Calculated properties

Calculations on the C<sub>2</sub>SiTi(11-20) surface in P3m1, No. 156 (4.9 Å slab) with RPBE yield a computed band gap E<sub>g</sub> of 0.4 eV.